Simulation summary

tetragonal MgSeO₄ (magnesium selenate) in I4̄, no. 82, (100) facet, 13.5 Å film by LDA -> electron affinity (EA) 5.25 eV
Co5GaAl4 in P4/mmm, (110) surface, 6.0 Å film by PBEsol -> density of states N(E) averaged over approximately EF ± 0.2 eV 0.905 states/eV per atom
ζ′-Au₅Sn, point defect In_Au (next to 10 Au and 2 Sn), 1 in 20 by r²SCAN+SOC (remark: doubtful) -> density of states N(E) averaged over approximately EF ± 0.4 eV 0.245 states/eV per atom
Cs2SiH2F4 in C2/m, (010) surface, 11.8 Å film by WC (remark: doubtful: it includes the strain energy of another functional's geometry) -> surface energy σ 0.31 J/m2